r²SCAN gives Co4In in I4/m a reflectivity (450 nm) of 53 %, a reflectivity (550 nm) of 59 %, a reflectivity (633 nm) of 60 % and a reflectivity (650 nm) of 61 %.
r²SCAN predicts that Zr$_{5}$TaSb$_{2}$ in No. 140 has a reflectivity (450 nm) of 47 %, a reflectivity (550 nm) of 53 %, a reflectivity (633 nm) of 55 % and a reflectivity (650 nm) of 54 %.
r²SCAN predicts that Mn$_{6}$CoRh in No. 123 has a reflectivity (450 nm) of 57 %, a reflectivity (550 nm) of 60 %, a reflectivity (633 nm) of 62 % and a reflectivity (650 nm) of 62 %.
r²SCAN gives Mg8AgZn2 in Immm a reflectivity (450 nm) of 83 %, a reflectivity (550 nm) of 81 %, a reflectivity (633 nm) of 80 % and a reflectivity (650 nm) of 80 %.
r²SCAN gives Sr$_{2}$Y$_{2}$Si$_{2}$O in No. 139 a reflectivity (450 nm) of 46 %, a reflectivity (550 nm) of 38 %, a reflectivity (633 nm) of 37 % and a reflectivity (650 nm) of 39 %.
r2SCAN+rVV10 gives Bi$_{2}$Te in No. 141 a reflectivity (450 nm) of 60 %, a reflectivity (550 nm) of 60 %, a reflectivity (633 nm) of 64 % and a reflectivity (650 nm) of 64 %.
r²SCAN predicts that La$_{3}$Ir$_{2}$In$_{4}$ in No. 174 has a reflectivity (450 nm) of 52 %, a reflectivity (550 nm) of 55 %, a reflectivity (633 nm) of 54 % and a reflectivity (650 nm) of 54 %.
r²SCAN gives Sr$_{2}$Cu$_{4}$AuSb$_{3}$ in No. 115 a reflectivity (450 nm) of 44 %, a reflectivity (550 nm) of 41 %, a reflectivity (633 nm) of 49 % and a reflectivity (650 nm) of 49 %.
r²SCAN gives La$_{2}$MgNi$_{2}$ in No. 71 a reflectivity (450 nm) of 59 %, a reflectivity (550 nm) of 55 %, a reflectivity (633 nm) of 57 % and a reflectivity (650 nm) of 58 %.
r²SCAN predicts that Zr12AgIn3 in P4/mmm has a reflectivity (450 nm) of 51 %, a reflectivity (550 nm) of 57 %, a reflectivity (633 nm) of 60 % and a reflectivity (650 nm) of 61 %.
r²SCAN predicts that Zr$_{2}$MoCu in No. 225 has a reflectivity (450 nm) of 47 %, a reflectivity (550 nm) of 61 %, a reflectivity (633 nm) of 66 % and a reflectivity (650 nm) of 66 %.
r²SCAN predicts that Lu3TlC in Pm-3m has a reflectivity (450 nm) of 41 %, a reflectivity (550 nm) of 45 %, a reflectivity (633 nm) of 49 % and a reflectivity (650 nm) of 49 %.
r²SCAN predicts that Ca$_{3}$AgGe$_{3}$ in No. 12 has a reflectivity (450 nm) of 49 %, a reflectivity (550 nm) of 43 %, a reflectivity (633 nm) of 41 % and a reflectivity (650 nm) of 40 %.
r²SCAN predicts that Y$_{2}$RhAu in No. 38 has a reflectivity (450 nm) of 53 %, a reflectivity (550 nm) of 50 %, a reflectivity (633 nm) of 54 % and a reflectivity (650 nm) of 54 %.
r²SCAN gives YPtSi$_{3}$ in No. 107 a reflectivity (450 nm) of 57 %, a reflectivity (550 nm) of 53 %, a reflectivity (633 nm) of 56 % and a reflectivity (650 nm) of 56 %.
r²SCAN predicts that PtGa2Al in Cmcm has a reflectivity (450 nm) of 61 %, a reflectivity (550 nm) of 58 %, a reflectivity (633 nm) of 59 % and a reflectivity (650 nm) of 59 %.